First-principles data

| Compound | Case | Method | Net spin on all the Mo atoms [electrons] | Net spin on all the O atoms [electrons] | Net spin on all the Zn atoms [electrons] |
|---|---|---|---|---|---|
| wurtzite zinc(II) oxide | Mo_Zn, q = +3, S = 1/2, approximate Cs symmetry | PBEsol on HSE06 geometries | 0.73 | 0.21 | 0.06 |